With LDA, we obtain for tetragonal Al2SnBi2 [I4/mmm] a reflectance at 589 nm of 81.31 %, a refractive index at 589 nm of 1.844, an extinction coefficient at 589 nm of 5.601, a refractive index at 193 nm of 0.374 and an extinction coefficient at 193 nm of 2.025.
With PET-OMat-S (machine-learned potential), we obtain for monoclinic Ca2ZnCdP2 [Cm] (periodic 1/1 multilayer) a volume of 23.1 Å³ per atom.
Calculations on orthorhombic HfScGa4 [Pmmm] (periodic 1/1 multilayer) with r²SCAN yield a mean distance from Hf to its 14 nearest neighbours of 2.999 Å.
With r2SCAN+rVV10, we obtain for CrMoB [P4/nbm] (2 + 2 superlattice) a formation energy of -0.25 eV per atom.
With GGA-PBEsol, we obtain for rock-salt titanium nitride a density of states within about 0.4 eV of the Fermi level of 0.406 states/eV per atom.
With LDA, we obtain for WB2 [R-3m] a density of states within about 0.4 eV of the Fermi level of 0.279 states/eV per atom.
With r²SCAN, we obtain for tetragonal CdTiAl2 [P4/mmm] a formation energy of -0.26 eV per atom.
With r²SCAN, we obtain for orthorhombic Co2NiCuIn4 [Pmm2] a net magnetic moment of 0.25 μB per atom.